First-principles data

Ga4As3N [P-43m, No. 215], (100) surface plane, terminated by a half-occupied layer of As over 2 Ga | r2SCAN meta-GGA | E_surf 0.8 J/m2
Rh2MnGa [Fm-3m, No. 225], (111) surface plane, terminated by a half-occupied layer of Rh over Mn | r2SCAN meta-GGA | workfunction 4.2 eV
ZrFe4Si2 [Pnnm, No. 58], (110) surface plane, terminated by Fe over Fe and FeSi and, on the other side, terminated by Si over 2 Zr | r2SCAN meta-GGA | average surface energy 2.10 J/m2 | azimuthally averaged mean surface stress (tensile > 0) 1.7 N/m
La3NbO7 [C222_1, No. 20], (001) surface plane, terminated by La2O3 over O, from the bulk band edges | r2SCAN meta-GGA | ionisation energy 4.2 eV
Al2SbAs [I-42d, No. 122], (101) surface plane, terminated by a half-occupied layer of Al over As | r2SCAN+rVV10 | occupied surface-state energy referenced to the valence band top 0.25 eV | energy of the lowest unoccupied surface state below the CBM 0.53 eV | average surface stress (f_xx + f_yy)/2 (positive in tension) 2.0 N/m
BaLaAgSe2S [Cmcm, No. 63], (130) surface plane, terminated by Ag over BaS | r2SCAN+rVV10 | surface relaxation Δz of the outer Ag atoms (relative to the slab center, outward positive) -0.42 Å
BaTe [P6_3/mmc, No. 194], substitutional antimony on the tellurium site | HSE06 hybrid DFT | E(+1/0) - E_VBM 0.48 eV | E_CBM - E(+1/0) 1.53 eV | E(0/-1) - E_VBM 0.83 eV | E_CBM - E(0/-1) 1.18 eV
ScAlSe3 [Ama2, No. 40] | HSE06 hybrid DFT | theoretical 1L band gap 2.42 eV
NbFeSb [F-43m, No. 216], (111) surface plane, terminated by Nb over Fe, from the bulk band edges | HSE06 hybrid DFT | EA 2.6 eV
Sb2Te3 [C2/m], I on Te's site, site 4i at 0.43 0 0.14 | DD-RSH-CAM | E(+1/0) - E_VBM 0.39 eV | E_CBM - E(+1/0) 0.00 eV
K4GeSe4 [P-43n], N on Se's site, site 8e at 0.4 0.4 0.4, in the growth that favours it most | r2SCAN+rVV10 with HSE06 band edges | formation energy (E_F = E_g/2) 3.27 eV
BaHgSn [P63/mmc], (0001) surface, ending in half a plane of Ba over HgSn | r2SCAN meta-GGA | workfunction 1.4 eV
RuBr2F [Immm, No. 71] | r2SCAN+rVV10 | magnetic moment per atom 0.2 μ_B/atom
Eu2Co(SO4)2(TeO3)2 [P-1, No. 2] | r2SCAN+U | magnetic moment per atom 0.7 μ_B/atom
Ba2CaUO6 [P2_1/c, No. 14], (010) surface plane, terminated by O over O and Ba2CaUO2 | r2SCAN meta-GGA | occupied surface-state energy referenced to the valence band top 0.82 eV | average surface stress (f_xx + f_yy)/2 (positive in tension) -0.4 N/m
Cu2AlBSe4 [I-4, No. 82], (102) surface plane, terminated by Se over Cu2AlBSe2, from the bulk band edges | r2SCAN meta-GGA | ionisation energy 5.3 eV
W3Se4S2 [P-6m2, No. 187], sulfur-on-tungsten antisite, 2h site at (1/3, 2/3, 0.32) | r2SCAN+rVV10 with HSE06 band edges (remark: further charges may be stable; The perfect crystal gains by a distortion that a defect or a carrier set off in another calculation, so it is probably unstable at 0 K, and these numbers are for the undistorted form) | number of unpaired electrons per defect of charge +1 1 | number of unpaired electrons per defect of charge 0 0.00 | number of unpaired electrons per defect of charge -1 1
YAl3N4 [Cm, No. 8], nitrogen-on-aluminum antisite, Wyck. 2a, frac. coords. 0.75 0 0.41 | r2SCAN with HSE06 band edges (remark: further charges may be stable) | emission bandwidth at 300 K for hole capture by a center of charge -1 0.64 eV
B3 MgSe, vacant selenium site | HSE06 hybrid DFT (remark: further charges may be stable) | E(+2/0) - E_VBM 2.04 eV | E_CBM - E(+2/0) 1.63 eV
BiSbTe3 [R3m, No. 160], substitutional vanadium on the antimony site | r2SCAN+rVV10 with HSE06 band edges | E(0/-1) - E_VBM 0.07 eV | E_CBM - E(0/-1) 0.57 eV
Er2Ni2Al [Immm, No. 71], isolated Te solute atom | r2SCAN meta-GGA (remark: it replaces Al) | solution energy referenced to the solute chemical potential at saturation 1.09 eV | solute relaxation volume 6.6 Å³ per solute atom
Pt0.5Ni0.5Si [Pnma, No. 62], random mixed crystal | r2SCAN meta-GGA | E_f -0.6 eV/atom
Ba2PdO3 [Immm, No. 71], (001) surface plane, terminated by O over Ba | r2SCAN meta-GGA | average surface stress (f_xx + f_yy)/2 (positive in tension) 2.0 N/m
Zr3SnO8 [I-42m, No. 121], (001) surface plane, terminated by 2 O over ZrSn, from the bulk band edges | r2SCAN meta-GGA | EA 3.4 eV